amorphous Ga-Zn oxide (Ga:Zn = 1:5), O atom (bonded to 1 Ga and 3 Zn; 3.48 Å from the defect) at an O vacancy (charge 0; the missing O was bonded to 4 Zn; nearest metals Zn at 1.5 Å, Zn at 1.6 Å, Zn at 2.3 Å, Zn at 2.4 Å and Zn at 3.6 Å) by r²SCAN (remark: not checked against measurements; a learned potential made the glass; with the core hole its sign may differ) → initial-state ΔBE(O 1s) vs. the O mean in the defect-free film 0.23 eV, initial-state O 1s core-level binding energy shift relative to the same atom in the defect-free structure -0.15 eV
B2 MgAg (space group Pm-3m, no. 221), orientation-averaged, single crystal, diffuse surface scattering (p = 0) by PBEsol + a Boltzmann size-effect model (remark: not checked against measurements; its bulk resistivity comes from a calculation that missed its lab check) → resistivity at 295 K for a film thickness of 5 nm 11.8 uOhm cm, resistivity at 295 K for a film thickness of 10 nm 8.00 uOhm cm, resistivity at 295 K for a film thickness of 20 nm 5.90 uOhm cm, resistivity at 295 K for a film thickness of 50 nm 4.53 uOhm cm
oxidation by CH3COOOH in aqueous solution of the Si–Ge bond in SiGe under native oxide (modeled as a Si(OSiH3)3-GeH3 cluster), 3 additional explicit water molecules, 1 M etchant, stepwise oxidation by LC-ωPBE-D3(BJ)/SMD//B3LYP-D4 (remark: this method missed its lab check) → ΔG of the reactant complex vs. separated reactants (25 °C) 24.1 kJ mol⁻¹, ΔG of the adduct intermediate with respect to the separate reactants at 25 °C 80.1 kJ mol⁻¹, Gibbs energy of the second transition state relative to the separated reactants (Ge-O forms, Si-Ge breaks, O-O breaks and 2 H transfers, 25 °C) 100.4 kJ/mol, ΔG_PC relative to isolated reactants (T = 25 °C) -452.0 kJ mol⁻¹
layered hexagonal (held flat) GaN with Y on 8.33% of the cation sites, clamped to the wurtzite phase's (0001) plane at +3% biaxial strain, one quasi-random Ga44Y4N48 cell by r²SCAN (remark: the same calculation in HSE06 missed its lab check) → calculated electronic band gap (counting any defect levels) 1.81 eV
tetragonal LaMgSi2 (space group I4_1/amd, no. 141), r2SCAN-relaxed structure by r²SCAN+SOC → Sharvin conductance per unit area through the (001) plane 0.130 ×10¹⁵ S/m², Sharvin conductance per unit area through the (100) plane 0.247 ×10¹⁵ S/m², Sharvin conductance per unit area through the (110) plane 0.248 ×10¹⁵ S/m², Sharvin conductance per unit area through the (101) plane 0.248 ×10¹⁵ S/m², Sharvin conductance per unit area through the (111) plane 0.248 ×10¹⁵ S/m²
H atom transfer from adsorbed AlH(CH3)I to the Al-terminated Al3Ta(110) surface, leaving Al(CH3)I* by rev-vdW-DF2 (remark: this method missed its lab check; the top lies below the separated reactants or products) → E_a from the adsorbed reactant 0.44 eV, E_TS relative to the gas-phase reactant -1.70 eV
diamond cubic silicon (space group Fd-3m, no. 227), C–H defect pair (C_Si–H_i), lowest formation energy configuration for each q by HSE06 (remark: a charge isn't stable at this strain) → thermodynamic transition level 0/-1 above the valence band edge for -2% biaxial strain on (001), in the most stable defect orientation 0.950 eV, thermodynamic transition level 0/-1 above the valence band edge for +2% biaxial strain on (001), in the most stable defect orientation 0.936 eV
stack of α-In2Se3-type Ga2Se3 (fourfold side up), α-In2Se3-type Ga2Se3 (fourfold side down) and α-In2Se3-type Ga2Se3 (fourfold side up) (bottom to top) in AcBbA BcCaB CbAaC stacking, sites labeled bottom to top, uppercase for anions and lowercase for cations by optB86b-vdW (remark: not checked against measurements) → E_v vs. top-surface vacuum level -4.959 eV, E_C − E_vac,top -4.307 eV